formula; case; functional; remark; result
Si₀.₅Ge₀.₅(100)-(2×1):H (one H per dimer atom); etch step (*GeH)(*Si)2Si(OH) + H2O(g) → (*GeH)(*Si)Si(OH)2 + *SiH (H2O breaking the Si-Si back bond), at the Si that starts bonded to O at 1.66, Si at 2.35, Si at 2.36 and Ge at 2.47 Å, whose 2.36 Å bond breaks, 1.22 nm² cell; r²SCAN+rVV10; one random arrangement of the alloy; "Si-O distance at the transition state (a bond that the reaction forms) 1.83 Å; Si-H distance at the transition state (a bond that the reaction forms) 2.04 Å; O-H distance at the transition state (a bond that the reaction breaks) 1.05 Å; Si-Si distance at the transition state (a bond that the reaction breaks) 3.12 Å; lower bound on the transition state's imaginary frequency 242 cm-1"
α-cristobalite SiO2(101) with 4.9 NH2 per nm²; "etch step (*O)Si(OH)3 + H2O(g) → *OH + Si(OH)4(g) (H2O breaking the last Si-O back bond; once the site has reacted with 2 H2O), 1.63 nm² cell"; r²SCAN+rVV10; the surface is metastable, as it has a lower form; "Si-O distance at the transition state (a bond that the reaction forms) 1.83 Å; O-H distance at the transition state (a bond that the reaction forms) 1.09 Å; O-H distance at the transition state (a bond that the reaction breaks) 1.37 Å; Si-O distance at the transition state (a bond that the reaction breaks) 1.90 Å; lower bound on the transition state's imaginary frequency 518 cm-1"
H-Si(111) surface with each top Si atom singly terminated; etch step (*Si)3Si(CH3) + H2O(g) → (*Si)2Si(CH3)(OH) + *SiH (H2O breaking the Si-Si back bond), 1.15 nm² cell; r²SCAN+rVV10; -; "Si-O distance at the transition state (a bond that the reaction forms) 1.84 Å; Si-H distance at the transition state (a bond that the reaction forms) 1.88 Å; O-H distance at the transition state (a bond that the reaction breaks) 1.08 Å; Si-Si distance at the transition state (a bond that the reaction breaks) 3.22 Å; lower bound on the transition state's imaginary frequency 269 cm-1"